Computed values

r²SCAN predicts that Pd2Au7P [Cmmm] (no spin) has an enthalpy of formation of -0.07 eV/atom.

GGA-PBE predicts that monoclinic Cr<sub>3</sub>AlSi<sub>5</sub> [C2, monoclinic] has an enthalpy of formation of -0.33 eV/atom.

r2SCAN+rVV10 gives tetragonal KLiMg<sub>2</sub>As<sub>2</sub> [P4/nmm, tetragonal] an enthalpy of formation of -0.85 eV/atom.

GGA-PBE gives trigonal Zr<sub>3</sub>Co<sub>5</sub>Al<sub>3</sub> [P3m1, trigonal] an enthalpy of formation of -0.52 eV/atom.

r²SCAN predicts that Be2PF [R-3m] has an enthalpy of formation of -1.38 eV/atom.

GGA-PBE predicts that LiLa2SbO6 [P21/c] has an enthalpy of formation of -2.60 eV/atom.

GGA-PBE predicts that monoclinic Li<sub>3</sub>BiO<sub>4</sub> [P2/c, monoclinic] has an enthalpy of formation of -1.53 eV/atom.

GGA-PBE gives triclinic LaB<sub>2</sub>O<sub>4</sub>Cl [P-1, triclinic] an enthalpy of formation of -2.71 eV/atom.